compound; system; method; remark; ¹⁴N Fermi contact hyperfine constant [MHz]; ¹⁴N anisotropic hyperfine constant b (A∥ = a + 2b) [MHz]
β-Si3N4; Ge_{Si}-O_{N} complex, charge 0, spin 1/2, on the N site with 3 Si at a mean 1.73 Å, about Cs symmetry, nucleus: N with 3 Si at 1.75 to 1.76 Å, 2.55 Å from the atom with the most spin; r2SCAN on HSE06 geometries; "this charge is never the stable one; in a test radical the isotropic part was over 25% off the all-electron value"; 8.61; 3.74